Simulation summary

ZnVMoO<sub>4</sub> (zinc vanadium molybdenum oxide) (space group No. 15) / r2SCAN+U / effective electron mass at 9° to the a direction: 2.0 m_e / electron effective mass along [010]: 2.1 m_e / electron effective mass at 9° from c*: 11 m_e